## GeP2S6 (space group R3)
a learned potential, harmonic, on a structure that the potential relaxed and DFT didn't results
MLIP-predicted lowest ω_opt(Γ) (< 0 if imaginary): 103 cm-1
MLIP highest zone-center phonon frequency without the non-analytical correction: 578 cm-1
lowest cell-doubling zone-boundary phonon frequency (MLIP, imaginary modes shown as negative): 29 cm-1
most negative phonon frequency (MLIP, 0 if no imaginary modes): 0 cm-1
phonon ω_max (MLIP): 611 cm-1
⟨ω_ph⟩ (ML potential): 280 cm-1

## LiSiB (space group F-43m)
a learned potential, harmonic, on a structure that the potential relaxed and DFT didn't results
MLIP-predicted lowest ω_opt(Γ) (< 0 if imaginary): 537 cm-1
MLIP highest zone-center phonon frequency without the non-analytical correction: 645 cm-1
lowest cell-doubling zone-boundary phonon frequency (MLIP, imaginary modes shown as negative): 280 cm-1
most negative phonon frequency (MLIP, 0 if no imaginary modes): 0 cm-1
phonon ω_max (MLIP): 713 cm-1
⟨ω_ph⟩ (ML potential): 483 cm-1